1. amorphous InGaZnO4 of low density (5.53 g/cm³), H atom (neighbours In at 1.78 Å (which has 3 O); nearest O at 2.73 and 2.77 Å) at an O vacancy holding one H (charge 0; as H on metal; the missing O was bonded to 4 In; nearest metals In at 2.1 Å, In at 2.2 Å, In at 2.6 Å, In at 2.7 Å and Ga at 3.6 Å): r2SCAN meta-GGA (remark: a learned potential made the glass; this form is never the stable one in HSE06) net s spin on the atom (in its PAW sphere) 0.018 electrons
2. amorphous indium gallium oxide with an atomic In:Ga ratio of 1:2, O atom (neighbours Ga at 1.81 Å (which has 3 O), Ga at 1.98 Å (6 O), In at 2.02 Å (6 O); 3.26 Å from the defect) at an O vacancy (charge +1; the missing O was bonded to 2 In and 1 Ga; nearest metals Ga at 1.9 Å, In at 2.1 Å, In at 2.7 Å, Ga at 3.5 Å and Ga at 3.5 Å): HSE06 on r2SCAN geometries (remark: a learned potential made the glass; this form is never the stable one in HSE06) net s spin on the atom (in its PAW sphere) 0.003 electrons, net p spin on the atom (in its PAW sphere) 0.056 electrons
3. a-Ga$_2$O$_3$, O atom (neighbours Ga at 1.84 Å (which has 4 O), Ga at 1.91 Å (5 O), Ga at 1.96 Å (3 O); 3.28 Å from the defect) at an O vacancy (charge +1; the missing O was bonded to 3 Ga; nearest metals Ga at 1.7 Å, Ga at 2.5 Å, Ga at 2.6 Å, Ga at 3.6 Å and Ga at 3.6 Å): HSE06 on r2SCAN geometries (remark: a learned potential made the glass; this form is never the stable one in HSE06) net s spin on the atom (in its PAW sphere) 0.009 electrons, net p spin on the atom (in its PAW sphere) 0.045 electrons
4. amorphous In-Zn oxide (In:Zn = 1:3), Zn atom (neighbours O at 1.91, 1.98, 1.99 and 2.05 Å; H at 2.24 Å; nearest metal Zn at 2.70 Å; 2.24 Å from the defect) at interstitial H (charge 0; as H on metal; nearest metals Zn at 1.7 Å, Zn at 2.0 Å, Zn at 2.2 Å, Zn at 2.7 Å and Zn at 2.8 Å): HSE06 on r2SCAN geometries (remark: a learned potential made the glass; the structure isn't a minimum in HSE06; this form is never the stable one in HSE06) net s spin on the atom (in its PAW sphere) -0.004 electrons, net p spin on the atom (in its PAW sphere) -0.004 electrons, net d spin on the atom (in its PAW sphere) 0.004 electrons